Computed values

Pd<sub>2</sub>BiTe [Pbcm, no. 57] / r²SCAN / spectral width of the hyperbolic regime: 0.00 eV / average interband ε₂ between 800 and 2500 nm: 62
La<sub>4</sub>AgGa<sub>2</sub> [R-3m, no. 166] / r²SCAN / spectral width of the hyperbolic regime: 0.00 eV / average interband ε₂ between 800 and 2500 nm: 35
Sc<sub>4</sub>ZrIr<sub>5</sub> [P4/mmm, no. 123] / r²SCAN / spectral width of the hyperbolic regime: 0.00 eV / average interband ε₂ between 800 and 2500 nm: 41
SrPtGe<sub>2</sub> [Cmcm, no. 63] / r²SCAN / spectral width of the hyperbolic regime: 0.00 eV / average interband ε₂ between 800 and 2500 nm: 24
Ca<sub>2</sub>Mg<sub>3</sub>Pt<sub>2</sub> [C2/m, no. 12] / r²SCAN / spectral width of the hyperbolic regime: 0.00 eV / average interband ε₂ between 800 and 2500 nm: 35
LaCu<sub>2</sub>Ag [Cmcm, no. 63] / r²SCAN / spectral width of the hyperbolic regime: 0.00 eV / average interband ε₂ between 800 and 2500 nm: 46
Zn5Al3 [R-3m] / r²SCAN / spectral width of the hyperbolic regime: 0.00 eV / average interband ε₂ between 800 and 2500 nm: 48
Mg<sub>5</sub>Pd<sub>4</sub>Al<sub>4</sub> [I4/m, no. 87] / r²SCAN / spectral width of the hyperbolic regime: 0.00 eV / average interband ε₂ between 800 and 2500 nm: 70